First-principles data

Compound, Symmetry, Case, Method, Remark, Result
FeB-type TiSi, Pnma, +1.6% uniaxial strain along [001], MACE-MPA-0 (machine-learned potential), -, strain-induced change in total energy 2.703 meV per atom; stress along the uniaxial loading direction (positive for tension) 3.678 GPa
monoclinic Hf3CeSi4, No. 6, -, WC, doubtful, DOS within ~0.2 eV of E_F 0.665 states/eV per atom